First-principles data

When TaNb₂B₃O₁₂ (I4₁/amd) (temperature: 300) is calculated with Boltzmann equation in r²SCAN, the mean lattice thermal conductivity at 300 K by the Boltzmann equation in r2SCAN is 32.15 W/(m K), the lattice thermal conductivity in r2SCAN at 300 K in the worst direction is 30.5 W/(m K), the ratio of the best direction's lattice thermal conductivity to the worst's at 300 K by the Boltzmann equation in r2SCAN is 1.16 and the mean width of the phonons, as a share of their frequency, at 300 K by the Boltzmann equation in r2SCAN is 0.65 %. When ordered ZnSe₀.₅S₀.₅ (P4̄m2) (temperature: 300, grain: 20) is calculated with Boltzmann equation in r²SCAN, the mean lattice thermal conductivity at 300 K by the Boltzmann equation in r2SCAN is 18.88 W/(m K), the lattice thermal conductivity in its worst direction at 300 K by the Boltzmann equation in r2SCAN is 17.03 W/(m K), the ratio of the best direction's lattice thermal conductivity to the worst's at 300 K by the Boltzmann equation in r2SCAN is 1.16, the mean width of the phonons, as a share of their frequency, at 300 K by the Boltzmann equation in r2SCAN is 1.36 %, the share of the lattice thermal conductivity that is tunnelling between modes at 300 K by the Boltzmann equation in r2SCAN is 0.42 % and the mean lattice thermal conductivity in r2SCAN at 300 K in grains of 20 nm is 3.5 W/(m K). When Si2C (P42/ncm) (temperature: 300) is calculated with Boltzmann equation in r²SCAN, the mean lattice thermal conductivity at 300 K by the Boltzmann equation in r2SCAN is 167.94 W/(m K), the lattice thermal conductivity in its worst direction at 300 K by the Boltzmann equation in r2SCAN is 142.66 W/(m K), the ratio of the best direction's lattice thermal conductivity to the worst's at 300 K by the Boltzmann equation in r2SCAN is 1.27, the mean width of the phonons, as a share of their frequency, at 300 K by the Boltzmann equation in r2SCAN is 0.24 % and the share of the lattice thermal conductivity that is tunnelling between modes at 300 K by the Boltzmann equation in r2SCAN is 0.12 %. When ordered Hf₁.₅Zr₁.₅N₄ (Pmmn) (temperature: 300) is calculated with Boltzmann equation in r²SCAN, the mean lattice thermal conductivity at 300 K by the Boltzmann equation in r2SCAN is 8.65 W/(m K), the lattice thermal conductivity in r2SCAN at 300 K in the worst direction is 5.42 W/(m K), the ratio of the lattice thermal conductivity in r2SCAN at 300 K in the best direction to that in the worst is 2.7, the mean width of the phonons, as a share of their frequency, in r2SCAN at 300 K is 2.0 % and the share of the lattice thermal conductivity that is tunnelling between modes at 300 K by the Boltzmann equation in r2SCAN is 7.48 %.